[binary-encounter-Bethe (BEB) theory on G0W0 levels//ωB97X-D3(BJ)] gaseous W(CO)4(PMe3), name: tetracarbonyl(trimethylphosphine)tungsten (remark: not checked against measurements): total electron-impact ionization cross section at 50 eV = 30.6 Å², total electron-impact ionization cross section at 70 eV = 32.5 Å², total electron-impact ionization cross section at 100 eV = 31.9 Å², total electron-impact ionization cross section at 200 eV = 25.6 Å², total electron-impact ionization cross section at 500 eV = 15.2 Å², total electron-impact ionization cross section at 1000 eV = 9.29 Å²
[binary-encounter-Bethe (BEB) theory on G0W0 levels//ωB97X-D3(BJ)] gaseous W(C2Me2)(CO)5, name: (2-butyne)pentacarbonyltungsten (remark: not checked against measurements): total electron-impact ionization cross section at 50 eV = 29.6 Å², total electron-impact ionization cross section at 70 eV = 31.8 Å², total electron-impact ionization cross section at 100 eV = 31.5 Å², total electron-impact ionization cross section at 200 eV = 25.8 Å², total electron-impact ionization cross section at 500 eV = 15.5 Å², total electron-impact ionization cross section at 1000 eV = 9.52 Å²
[binary-encounter-Bethe (BEB) theory on Hartree-Fock orbitals with an ωB97M-V threshold] gaseous Ti(vinyl)(NMe2)3, name: tris(dimethylamido)(vinyl)titanium (remark: not checked against measurements): total electron-impact ionization cross section at 50 eV = 29.6 Å², total electron-impact ionization cross section at 70 eV = 31.5 Å², total electron-impact ionization cross section at 100 eV = 30.9 Å², total electron-impact ionization cross section at 200 eV = 24.7 Å², total electron-impact ionization cross section at 500 eV = 14.5 Å², total electron-impact ionization cross section at 1000 eV = 8.83 Å²
[binary-encounter-Bethe (BEB) theory on Hartree-Fock orbitals with an ωB97M-V threshold] gaseous LaH(NEtMe)2, name: bis(ethylmethylamido)hydridolanthanum (remark: not checked against measurements): total electron-impact ionization cross section at 50 eV = 25.6 Å², total electron-impact ionization cross section at 70 eV = 27.0 Å², total electron-impact ionization cross section at 100 eV = 26.1 Å², total electron-impact ionization cross section at 200 eV = 20.6 Å², total electron-impact ionization cross section at 500 eV = 12.0 Å², total electron-impact ionization cross section at 1000 eV = 7.25 Å²